{"formula": "Ni2Mn3O8(100) surface", "sg": "C2/m", "case": "Ni-terminated, with 4 O beneath, from the bulk band edges", "xc": "HSE", "IP [eV]": 6.5}
{"formula": "BaZn2(BO3)2(001) surface", "sg": "P212121", "case": "terminated by a half layer of O, with Ba, B, O, Zn, 3 O, Zn, BO, BO, Zn, 3 O, Zn, O, B, Ba, 2 O and Ba beneath, from the bulk band edges", "xc": "HSE", "IP [eV]": 6.5}